Computed values

compound	symmetry	case	method	result	experiment
orthorhombic C1 Ge7 Si8	Amm2	-	PBE	density of states within about 0.4 eV of the Fermi energy 0.063 states/eV per atom	-
Mg3ZnO4	P-43m	-	PBEsol	crystal density 3.533 g/cc; mean nearest-neighbour (NN) spacing 1.975 angstrom; a-axis length 4.564 angstrom; mean bond length at the Zn site for 4-fold coordination 1.987 angstrom; mean bond length at the Mg site for 4-fold coordination 1.973 angstrom	-
trigonal Al3 As1 In1 N3	P3m1	neutral antisite arsenic on the nitrogen sublattice (next to 1 Al), biaxial ε_∥ = +3%, (0001) plane in the ordered lattice's basis, cell size 32 atoms, μ_i at pure-element values	PBEsol	formation energy E_f 2.4 eV	-
InGa2Al3N6	P1	neutral N vacancy (site 1 of 6), 24-atom cell	r2SCAN	average nearest-neighbor outward relaxation at the defect site -0.059 angstrom; displacement d_max of the most displaced host atom 0.095 angstrom	-
FeOCl-type zirconium nitride iodide	-	nanosheet, 2-layer stack	PBE0@PBE	calculated band gap 3.2 eV	-
hcp Ir	P63/mmc	(10-10) surface, 9.4 Å film	r2SCAN	calculated band gap 0.0 eV	bulk Ir (fcc, Fm-3m): band gap = 0 eV (a metal, no gap)
SnSi7C8	Cm	N substituting for C (site 5 of 8), 6.25% N	GFN1-xTB (tight binding)	calculated max. energy gap near E_F 1.745 eV; calculated occupied-unoccupied gap 0.000 eV	-
(101)-oriented CuAl2-type Ta2Ni surface	-	d_slab = 9.6 Å	PBE	surface energy per unit area 2.7 J m⁻²	-